Computed values

| compound | system | functional | remark | segregation energy from a substitutional site in bulk Mo (negative if bound) (most stable site) [eV] |
|---|---|---|---|---|
| Be segregated at the Σ5 (210)[001] symmetric tilt grain boundary in bcc Mo | A = 0.89 nm² per solute | DFT (r2SCAN) | this method missed its lab check | -1.53 |